Computed values

When hexagonal Sc<sub>2</sub>Pd<sub>12</sub>Ge<sub>7</sub> (#174) is calculated with r²SCAN, the average Bader volume of Sc is 12.2 Å^3, the average Bader volume of Pd is 17.2 Å^3 and the average Bader volume of Ge is 14.9 Å^3.
We ran r²SCAN on hexagonal SrLaIn (#194) and found that its average Bader volume of Sr is 23.1 Å^3, its average Bader volume of La is 30.4 Å^3 and its average Bader volume of In is 50.6 Å^3.
When C18H20MnN4O8 (P-1) is calculated with r2SCAN+rVV10, the Pugh's ratio B/G is 2.85, the longitudinal sound velocity is 4.31 km/s, the shear wave velocity is 2.11 km/s, the mean acoustic wave velocity is 2.37 km/s, the Θ<sub>D</sub> is 338 K and the minimum phonon thermal conductivity is 1.1 W/(m·K).
When HoCu3Mn4O12 (Im-3) is calculated with HSE06 (remark: 4f moments left out), the largest magnitude of the magnetisation integrated over one Mn-centred atomic sphere is 2.90 Bohr magnetons and the largest magnitude of the magnetisation integrated over one Cu-centred atomic sphere is 0.72 Bohr magnetons.
We ran r2SCAN+rVV10 on rhombohedral UOICl (#160) and found that its absolute difference between majority- and minority-spin VBM energies is 0.47 eV and its spin splitting between the conduction band edges is 0.86 eV.
We ran r2SCAN+rVV10 on monoclinic Na<sub>2</sub>CdSnSe<sub>2</sub>S<sub>2</sub> (#5) and found that its CBM effective mass is 0.36 mₑ.
We ran r²SCAN on Y5AuAl4 (P4/mmm) and found that its 4d-projected local density of states at the Fermi level per eV per yttrium atom is 0.63, its 5d-projected local density of states at the Fermi level per eV per gold atom is 0.17 and its 3p-projected local density of states at the Fermi level per eV per aluminum atom is 0.23.
We ran r2SCAN+U shifted to the HSE06 gap on trigonal barium manganese niobate (Ba<sub>3</sub>MnNb<sub>2</sub>O<sub>9</sub>) (#164) and found that its threshold energy for direct absorption of 1 per micrometer is 3.38 eV, its calculated absorption edge offset above E<sub>g</sub> is 0.54 eV, its threshold energy for direct absorption of 10 per micrometer is 4.70 eV, its coefficient of direct absorption for 589 nm light is 0.00 per μm and its maximum theoretical PV efficiency for a 0.5-micrometer-thick absorber (direct absorption only) is 1.3 %.